DFT results

Formula & Space group & Case & Method & Remark & Result \\
\hline
Ni3Cs2S4 & #194 & Sr_Cs & hybrid DFT (HSE06) & further charges may be stable & (+/0) defect level above the top of the valence band 1.18 eV; donor ionization energy (+/0) 1.20 eV \\
Sb2SiTe4 & R-3m & electrons & r2SCAN+SOC & The undoped crystal's own electrons and holes change the coefficient by 10 μV/K or more up to 10¹⁹ per cm³ at 300 K, up to 10²⁰ at 600 K and up to 10²⁰ at 900 K, and the second set's often at heavier doping and lower temperature too. Those values, of which some even have their sign reversed, hang on the gap, and on giving electrons and holes the same relaxation time. r2SCAN usually makes a gap too narrow. HSE06 gives these bands a gap of 0.13 eV & absolute Seebeck coefficient S(T = 600 K) at doping level N = 1e+19 cm⁻³ -23 μV/K \\
ML arsenene/Sn(100) & - & - & r2SCAN+rVV10 & - & E_vac(with sheet) − E_vac(without sheet) 0.125 eV \\
RuSi & C2/m & - & DFT (r2SCAN) & - & smallest principal Drude plasma energy ħω_p 4.14 eV; ħω of the lowest plasmon 23.69 eV; spectral width of the hyperbolic regime 0.00 eV \\
AgFe4Zr5 & #123 & - & DFT (r2SCAN) & With all its spins parallel, the crystal lies 3.3 meV per spin above this order in r2SCAN, which is far less than in the model. So its spins don't follow the model, and none of these values can be relied on & energy width of the spin-wave spectrum 386 meV; maximum magnon velocity v_max 36 km s⁻¹; lowest magnon velocity 19 km s⁻¹ \\
YCuSnSe3 & P21/m & - & DFT (r2SCAN) & - & √⟨u²⟩ per Cartesian component for Sn at 298 K 0.132 Å \\
PtAu2Zn3 & C2/c & - & DFT (r2SCAN) & - & electric field gradient (EFG) Vzz at platinum nuclei -11.7 ×10²¹ V/m²; platinum electric field gradient (EFG) asymmetry parameter 0.10; electric field gradient (EFG) Vzz at gold nuclei -15.1 ×10²¹ V/m²; gold electric field gradient (EFG) asymmetry parameter 0.26; magnitude of CQ(Au) 200 MHz; Au NQR frequency ν_NQR (highest line) 101 MHz \\
tetragonal TiAl(101) on top of orthorhombic Si2N2O(100) & - & - & r2SCAN+rVV10 & - & interface dipole potential step ΔV -0.55 eV \\